DFT results

formula & space group & case & theory & shortest Se–O distance among the neighbors of Se and of its initial site [Å] & stretching constant k(Se–O) for the nearest O among atoms neighboring Se or its starting site [eV/Å²] & shortest Se–Ga distance among the neighbors of Se and of its initial site [Å] & stretching constant k(Se–Ga) for the nearest Ga among atoms neighboring Se or its starting site [eV/Å²] & Se–Ga distance for the 2nd nearest Ga atom among the neighbors of Se and of its initial site [Å] & Se–Ga stretching force constant for the 2nd nearest Ga atom among the neighbors of Se and of its initial site [eV/Å²] \\
\hline
β-Ga2O3 & C2/m & Se on O's site, threefold (two octahedral Ga neighbors) O site, charge +2, Se relaxed off the site & r²SCAN & 1.86 & 14.1 & 2.36 & 8.7 & 2.43 & 6.7 \\